DFT results

r²SCAN+rVV10 gives Cu3 Se2 Ta1 Te2 in Cmm2 a density of 6.81 g/cm³, an energy above competing phases of 2 meV/atom and a cohesive energy of 4.32 eV/atom. r2SCAN predicts that LaAc4Pt4 in C2/m has a density of 10.34 g/cm³, an energy above competing phases of 9 meV/atom, a cohesive energy of 5.69 eV/atom and a states at Fermi level of 0.55 per eV per atom. PBEsol gives ScZr3N4 in Pm-3m a density of 6.69 g/cm³ and a states at Fermi level of 0.28 per eV per atom. r2SCAN gives ytterbium(II) bromide in Pnnm a density of 5.61 g/cm³, an energy above competing phases of 16 meV/atom and a cohesive energy of 3.74 eV/atom. r²SCAN+rVV10 gives Al2SiTe in P-3m1 a density of 3.35 g/cm³, an energy above competing phases of 59 meV/atom and a cohesive energy of 3.86 eV/atom. r²SCAN+rVV10 gives ordered ZnTe$_{0.75}$S$_{0.25}$ in P$\bar{4}$3m a density of 5.45 g/cm³, an energy above competing phases of 45 meV/atom and a cohesive energy of 2.76 eV/atom. r2SCAN gives Al1 Ni2 Ti1 in Fm$\bar{3}$m a density of 6.39 g/cm³, a cohesive energy of 5.03 eV/atom and a states at Fermi level of 0.831 per eV per atom. Measurements on Al1 Ni2 Ti1 (Fm-3m) find a density of 6.38 g/cm³ (DO3). r2SCAN predicts that Ca2 Gd1 O6 Ru1 in P2$_1$/c has a density of 5.58 g/cm³, an energy above competing phases of 19 meV/atom and a cohesive energy of 5.83 eV/atom. r2SCAN gives Au5 Mn2 in C2/m a density of 15.39 g/cm³, an energy above competing phases of 7 meV/atom, a cohesive energy of 3.60 eV/atom and a states at Fermi level of 0.25 per eV per atom. r2SCAN predicts that aluminum tantalate in C2/m has a density of 6.41 g/cm³, an energy above competing phases of 7 meV/atom and a cohesive energy of 7.02 eV/atom. Experimentally, AlTaO4 (alumotantite, Pbcn) has a density of 7.47 g/cm³. r²SCAN+rVV10 predicts that Bi3 Sc4 in I$\bar{4}$3d has a density of 7.66 g/cm³, an energy above competing phases of 14 meV/atom, a cohesive energy of 4.26 eV/atom and a states at Fermi level of 0.34 per eV per atom. r2SCAN gives NdNiO3 in Pnma a density of 7.56 g/cm³, an energy above competing phases of -68 meV/atom and a states at Fermi level of 0.11 per eV per atom. r²SCAN+rVV10 gives Cd1 Mg2 S2 Se1 in Cmc2$_1$ a density of 3.45 g/cm³, an energy above competing phases of 59 meV/atom and a cohesive energy of 3.62 eV/atom. r2SCAN predicts that N1 O2 Zr5 in C2/c has a density of 6.94 g/cm³, an energy above competing phases of 51 meV/atom, a cohesive energy of 6.80 eV/atom and a states at Fermi level of 0.43 per eV per atom. r2SCAN gives lithium tin trichloride in R3c a density of 3.01 g/cm³, an energy above competing phases of 7 meV/atom and a cohesive energy of 3.25 eV/atom. r2SCAN gives B1 N2 Ti4 in Cmcm a density of 4.97 g/cm³, an energy above competing phases of 52 meV/atom, a cohesive energy of 6.34 eV/atom and a states at Fermi level of 0.41 per eV per atom. r2SCAN gives Cd2 O4 Zr1 in C2/m a density of 6.59 g/cm³, an energy above competing phases of 101 meV/atom and a cohesive energy of 4.96 eV/atom. PBEsol predicts that C5 Ti6 in P$\bar{3}$m1 has a density of 4.87 g/cm³, an energy above competing phases of 71 meV/atom and a states at Fermi level of 0.47 per eV per atom. r2SCAN gives Ca2 Cu3 Rh1 in R$\bar{3}$m a density of 6.15 g/cm³, an energy above competing phases of -23 meV/atom, a cohesive energy of 3.81 eV/atom and a states at Fermi level of 0.32 per eV per atom. r²SCAN+rVV10 predicts that chalcopyrite cadmium germanium arsenide has a density of 5.58 g/cm³, an energy above competing phases of -15 meV/atom and a cohesive energy of 3.01 eV/atom. When it is measured, the density is 5.6 g/cm³ (chalcopyrite, 298 K, crystalline). r2SCAN gives Ca2 Co12 P7 in P$\bar{6}$ a density of 6.72 g/cm³, an energy above competing phases of -25 meV/atom, a cohesive energy of 4.66 eV/atom and a states at Fermi level of 0.23 per eV per atom. r2SCAN gives Ir1 Mg1 O4 in P2/c a density of 7.18 g/cm³, an energy above competing phases of 51 meV/atom and a cohesive energy of 4.82 eV/atom. r²SCAN+rVV10 predicts that Cd3 Mg2 S4 Te1 in Cm has a density of 4.17 g/cm³, an energy above competing phases of 49 meV/atom and a cohesive energy of 3.29 eV/atom. r2SCAN predicts that Al2 Au2 Zn1 in Pmmn has a density of 9.91 g/cm³, an energy above competing phases of 20 meV/atom, a cohesive energy of 3.46 eV/atom and a states at Fermi level of 0.25 per eV per atom.